Computed values

Task: estimate the r2SCAN result for a dangling bond on twofold Si-coordinated N with F added near the Si2N2O/Si(001) interface (4.6 Å into the amorphous Si2N2O from interface 1) (remark: one site in one model; the site was built around H, so may be tight; a lower structure may be missing; not checked against measurements).
Answer: F binding energy (positive if bound) relative to interstitial F 3.3 Å into amorphous Si2N2O, Fermi level at the VBM of Si -0.82 eV, F binding energy (positive if bound) relative to interstitial F 3.3 Å into amorphous Si2N2O, Fermi level at mid-gap of Si -1.58 eV and E_bind(F) referenced to F interstitial 3.3 Å deep in a-Si2N2O, EF = EC of Si, positive for binding -2.33 eV